Computed values

* monoclinic As1 P2 Rb6 Tl3 (space group C2): PBEsol+D3 (remark: doubtful: it includes the strain energy of another functional's geometry) mixing enthalpy with respect to Amm2 Rb2TlAs and Amm2 Rb2TlP 0.349 meV/atom